At the ωB97M-V//ωB97X-D3(BJ) level, the gas-phase ion-pair formation e⁻ + SiCl(NMe2)2 → Si(NMe2)2⁺ + Cl⁻ + e⁻ (remark: not checked against measurements) shows a minimum energy thermochemically required for the reaction at 0 K of 6.77 eV.

According to CCSD(T)//ωB97X-D3(BJ), the electron-induced heterolytic cleavage GeH2FCl → GeHFCl⁺ + H⁻ in the gas phase (remark: not checked against measurements) has a minimum energy thermochemically required for the reaction at 0 K of 11.30 eV.